{"compound": "amorphous InGaZnO4", "system": "O atom (bonded to 2 In, 1 Ga and 1 Zn; 3.54 Å from the defect) at interstitial H (charge -1; as a hydroxyl; nearest metals Zn at 2.5 Å, Zn at 2.5 Å, Ga at 2.7 Å, In at 2.9 Å and Ga at 3.0 Å)", "method": "DFT (r2SCAN)", "remark": "not checked against measurements; a learned potential made the glass; it may ionize in a larger cell; metals trap two of the electrons, and in HSE06 such forms are almost never as stable as charge +1; without the cell's charged background, about 0.2 eV higher per unit of positive charge; with the core hole its sign may differ", "initial-state O 1s binding-energy shift (relative to its element's mean in the defect-free film) [eV]": 0.10, "initial-state O 1s binding-energy shift (relative to the same atom without the defect) [eV]": -0.11}